## tetragonal W2TiTa (P4/mmm)
PBEsol results
θD^el: 276.1 K

## tetragonal ordered InP0.75Sb0.25 (I-42m)
PBEsol results
θD^el: 260.9 K